First-principles data

SevenNet-0+D3(BJ) (machine-learned potential) run on monoclinic Si3CS8 [C2] finished: volume = 23.7 Å³/atom
GGA-PBEsol run on monoclinic Ni4Mo3WSe16 [C2] finished: volume = 18.4 Å³/atom
r2SCAN meta-GGA run on orthorhombic Co2C (dicobalt carbide) [Pnnm], uniaxial strain ε = -1.5% along [100] finished: longest center-to-vertex distance in the Co coordination polyhedron = 1.890 Å, average lateral strain = 0.533 %
r2SCAN meta-GGA run on Co4NiAg3 [R-3m] finished: calculated VBM–CBM gap = 0.00 eV